Task: estimate the PBEsol result for Ga2AlAs3 (#119).
Answer: ΘD (elastic) 346.0 K

Q: What does PET-OMat-S (machine-learned potential) give for ZrPtSi2 (#51)?
A: The ΘD (elastic) is 336.2 K.

Task: estimate the PET-OMAD-S (machine-learned potential) result for C11b moly disilicide.
Answer: ΘD (elastic) 693.5 K
In experiments on MoSi2 (I4/mmm), the Debye temperature is 684 K.

Task: estimate the r2SCAN result for AgAl (#166).
Answer: ΘD (elastic) 268.9 K

Task: estimate the PBE result for HfWC2 (#123).
Answer: ΘD (elastic) 550.4 K

Task: estimate the GFN1-xTB (tight binding) result for Ga5AlPAs5 (#6).
Answer: ΘD (elastic) 290.0 K

Task: estimate the PBEsol result for Nb2O5 (Pbam).
Answer: ΘD (elastic) 292.4 K

Q: What does PBE give for In3Ga3As5Sb (#6) (remark: doubtful)?
A: The ΘD (elastic) is 243.5 K.